DFT results

Calculations on CrN₂ in P-6m2, hexagonal with r2SCAN meta-GGA yield a Cr RMS displacement per axis at 0 K of 0.030 Å and a N RMS displacement per axis at 0 K of 0.044 Å. Calculations on demicheleite-(I) (BiSI) in Pnma (at 600 K) with r²SCAN+rVV10 yield a LTC along the b-axis of 1.2 W/m-K. With r²SCAN and HSE06, we obtain for Na2CoSe2 in Ibam an ε_s of 9.5. With r2SCAN meta-GGA, we obtain for 2H-InAgO₂ an Ag RMS displacement per axis at 298 K of 0.120 Å, an In RMS displacement per axis at 298 K of 0.075 Å and an O RMS displacement per axis at 298 K of 0.083 Å.